DFT results

MgZrIr<sub>2</sub> in Fm-3m was studied in DFT (r2SCAN), where its plasma energy equals 2.15 eV, its Fermi-surface rms average of v<sub>F</sub> equals 6.17 ×10⁵ m/s and its resistivity–mean free path product (ρλ) equals 68.7 ×10⁻¹⁶ Ω m².

Pd<sub>3</sub>Cu<sub>2</sub>Au<sub>3</sub> in Immm was studied in DFT (r2SCAN), where its plasma energy equals 5.51 eV, its Fermi-surface rms average of v<sub>F</sub> equals 8.61 ×10⁵ m/s, its resistivity–mean free path product (ρλ) equals 14.9 ×10⁻¹⁶ Ω m², its lowest Drude plasma frequency equals 4.78 eV, its maximum plasma frequency equals 6.09 eV and its ρ<sub>0λ</sub> along the best axis equals 12.5 ×10⁻¹⁶ Ω m².

Within DFT (r2SCAN), Cu<sub>2</sub>ZrGa in Fm-3m is found to have a plasma energy of 5.62 eV, a Fermi-surface rms average of v<sub>F</sub> of 7.93 ×10⁵ m/s and a resistivity–mean free path product (ρλ) of 12.4 ×10⁻¹⁶ Ω m².

Within DFT (r2SCAN), Sc<sub>8</sub>PdZn<sub>2</sub> in C2/m is found to have a plasma energy of 1.87 eV, a Fermi-surface rms average of v<sub>F</sub> of 1.87 ×10⁵ m/s, a resistivity–mean free path product (ρλ) of 28.0 ×10⁻¹⁶ Ω m², a lowest Drude plasma frequency of 1.67 eV, a maximum plasma frequency of 2.17 eV and a ρ<sub>0λ</sub> along the best axis of 21.9 ×10⁻¹⁶ Ω m².

Within DFT (r2SCAN), ScTaRu<sub>2</sub> in P4/mmm is found to have a plasma energy of 3.66 eV, a Fermi-surface rms average of v<sub>F</sub> of 6.70 ×10⁵ m/s, a resistivity–mean free path product (ρλ) of 25.4 ×10⁻¹⁶ Ω m², a lowest Drude plasma frequency of 3.30 eV, a maximum plasma frequency of 3.84 eV and a ρ<sub>0λ</sub> along the best axis of 23.6 ×10⁻¹⁶ Ω m².

RuRh<sub>2</sub>Pt<sub>6</sub> in C2/m was studied in DFT (r2SCAN), where its plasma energy equals 4.60 eV, its Fermi-surface rms average of v<sub>F</sub> equals 2.90 ×10⁵ m/s, its resistivity–mean free path product (ρλ) equals 7.65 ×10⁻¹⁶ Ω m², its lowest Drude plasma frequency equals 4.10 eV, its maximum plasma frequency equals 5.14 eV and its ρ<sub>0λ</sub> along the best axis equals 6.45 ×10⁻¹⁶ Ω m².

Within DFT (r2SCAN), Zr<sub>6</sub>RuN<sub>4</sub> in Cmcm is found to have a plasma energy of 3.50 eV, a Fermi-surface rms average of v<sub>F</sub> of 4.24 ×10⁵ m/s, a resistivity–mean free path product (ρλ) of 17.9 ×10⁻¹⁶ Ω m², a lowest Drude plasma frequency of 2.50 eV, a maximum plasma frequency of 4.02 eV and a ρ<sub>0λ</sub> along the best axis of 14.5 ×10⁻¹⁶ Ω m².

Hf<sub>5</sub>MoRu<sub>4</sub> in P4/mmm was studied in DFT (r2SCAN), where its plasma energy equals 4.47 eV, its Fermi-surface rms average of v<sub>F</sub> equals 5.38 ×10⁵ m/s, its resistivity–mean free path product (ρλ) equals 14.8 ×10⁻¹⁶ Ω m², its lowest Drude plasma frequency equals 3.25 eV, its maximum plasma frequency equals 4.96 eV and its ρ<sub>0λ</sub> along the best axis equals 11.7 ×10⁻¹⁶ Ω m².

Mg3Pt2Sn in Pmc21 was studied in DFT (r2SCAN), where its plasma energy equals 4.73 eV, its Fermi-surface rms average of v<sub>F</sub> equals 6.37 ×10⁵ m/s, its resistivity–mean free path product (ρλ) equals 15.6 ×10⁻¹⁶ Ω m², its lowest Drude plasma frequency equals 3.92 eV, its maximum plasma frequency equals 5.57 eV and its ρ<sub>0λ</sub> along the best axis equals 12.2 ×10⁻¹⁶ Ω m².

PdAu<sub>2</sub>Te<sub>4</sub> in Imma was studied in r2SCAN+rVV10, where its plasma energy equals 2.43 eV, its Fermi-surface rms average of v<sub>F</sub> equals 3.47 ×10⁵ m/s, its resistivity–mean free path product (ρλ) equals 30.4 ×10⁻¹⁶ Ω m², its lowest Drude plasma frequency equals 2.17 eV, its maximum plasma frequency equals 2.55 eV and its ρ<sub>0λ</sub> along the best axis equals 27.1 ×10⁻¹⁶ Ω m².

Within DFT (r2SCAN), Sc<sub>3</sub>Zn<sub>2</sub> in P4/mmm is found to have a plasma energy of 3.38 eV, a Fermi-surface rms average of v<sub>F</sub> of 3.34 ×10⁵ m/s, a resistivity–mean free path product (ρλ) of 16.4 ×10⁻¹⁶ Ω m², a lowest Drude plasma frequency of 2.28 eV, a maximum plasma frequency of 3.81 eV and a ρ<sub>0λ</sub> along the best axis of 13.2 ×10⁻¹⁶ Ω m².

La<sub>3</sub>Au<sub>7</sub>Ga<sub>4</sub> in C2/m was studied in DFT (r2SCAN), where its plasma energy equals 3.34 eV, its Fermi-surface rms average of v<sub>F</sub> equals 3.94 ×10⁵ m/s, its resistivity–mean free path product (ρλ) equals 19.3 ×10⁻¹⁶ Ω m², its lowest Drude plasma frequency equals 2.71 eV, its maximum plasma frequency equals 4.03 eV and its ρ<sub>0λ</sub> along the best axis equals 13.8 ×10⁻¹⁶ Ω m².

Within DFT (r2SCAN), Mg<sub>2</sub>Sn<sub>9</sub>O<sub>13</sub> in C2/m is found to have a plasma energy of 3.18 eV, a Fermi-surface rms average of v<sub>F</sub> of 11.4 ×10⁵ m/s, a resistivity–mean free path product (ρλ) of 55.7 ×10⁻¹⁶ Ω m², a lowest Drude plasma frequency of 0.07 eV, a maximum plasma frequency of 5.50 eV and a ρ<sub>0λ</sub> along the best axis of 18.6 ×10⁻¹⁶ Ω m².

Within DFT (r2SCAN), Zr<sub>2</sub>Au<sub>3</sub>Ga in Fmmm is found to have a plasma energy of 4.98 eV, a Fermi-surface rms average of v<sub>F</sub> of 5.98 ×10⁵ m/s, a resistivity–mean free path product (ρλ) of 12.3 ×10⁻¹⁶ Ω m², a lowest Drude plasma frequency of 3.06 eV, a maximum plasma frequency of 7.43 eV and a ρ<sub>0λ</sub> along the best axis of 5.71 ×10⁻¹⁶ Ω m².

Cu3SeS in P63mc was studied in DFT (r2SCAN), where its plasma energy equals 3.39 eV, its Fermi-surface rms average of v<sub>F</sub> equals 3.60 ×10⁵ m/s, its resistivity–mean free path product (ρλ) equals 15.9 ×10⁻¹⁶ Ω m², its lowest Drude plasma frequency equals 3.13 eV, its maximum plasma frequency equals 3.51 eV and its ρ<sub>0λ</sub> along the best axis equals 14.6 ×10⁻¹⁶ Ω m².

La<sub>8</sub>Zn<sub>2</sub>Ga in C2/m was studied in DFT (r2SCAN), where its plasma energy equals 2.35 eV, its Fermi-surface rms average of v<sub>F</sub> equals 2.62 ×10⁵ m/s, its resistivity–mean free path product (ρλ) equals 25.2 ×10⁻¹⁶ Ω m², its lowest Drude plasma frequency equals 2.12 eV, its maximum plasma frequency equals 2.67 eV and its ρ<sub>0λ</sub> along the best axis equals 21.1 ×10⁻¹⁶ Ω m².